Computed values

[r2SCAN on PBEsol geometries] Mo (Im-3m), randomly placed P atoms on Mo sites, 12.0 per 100 lattice sites: approximate Mo share of the projected DOS at the Fermi level = 98 %, approximate P share of the projected DOS at the Fermi level = 2 %
[r2SCAN on PBEsol geometries] zirconium disilicide (ZrSi2) (Cmcm), O atoms dispersed at random in the lattice interstices, concentration of 2.9 per 100 host sites: approximate Zr share of the projected DOS at the Fermi level = 68 %, approximate Si share of the projected DOS at the Fermi level = 30 %, approximate O share of the projected DOS at the Fermi level = 1 %
[r2SCAN on PBEsol geometries] palladium monosilicide (PdSi) (Pnma), Pd randomly substituted for Si, Si-site fraction 12%, overall site fraction 6.2/100 (remark: a cell changed shape, which a film might not allow): approximate Si share of the projected DOS at the Fermi level = 19 %, approximate Pd share of the projected DOS at the Fermi level = 81 %
[PBEsol] Co (P63/mmc), randomly placed interstitial C atoms, 3.1 per 100 lattice sites, begun with parallel moments: approximate Co share of the projected DOS at the Fermi level = 100 %, approximate C share of the projected DOS at the Fermi level = 0.0 %